Simulation summary

Q: What does EAM (force field) give for a (1 1 1) slab of γ′-Co3Al (film thickness 4.1 Å)?
A: The surface energy σ is 1.6 J m-2.

Task: estimate the PBEsol result for a 2D sheet of Janus SnSSe (space group P3m1, no. 156) (N = 2 layers) (remark: doubtful).
Answer: ionization energy 6.4 eV

Task: estimate the PBEsol result for a (11-20) slab of In2Ga3As4Sb (space group R3m, no. 160) (film thickness 4.2 Å).
Answer: electron affinity 3.7 eV

Q: What does PBEsol give for SnGeO4 (space group Cmmm)?
A: The mean atomic volume is 11 Å^3/atom.

Task: estimate the PET-OMat-S (machine-learned potential) result for a (10-10) slab of NiZnSn2 (space group P-3m1, no. 164) (film thickness 14.7 Å).
Answer: surface energy σ 0.7 J m-2

Task: estimate the HSE06 result for a (11-20) slab of CuPt-type InAlP2 (film thickness 8.1 Å).
Answer: electron affinity 3.8 eV

Task: estimate the PBE result for Ca2TiSnO6 (space group I4/m, no. 87).
Answer: CBM effective mass 0.71 m_e

Q: What does LDA give for a (1 0 1) slab of bismuth oxyselenide (Bi2O2Se) (space group I4/mmm, no. 139) (film thickness 7.5 Å)?
A: The electron affinity is 3.5 eV.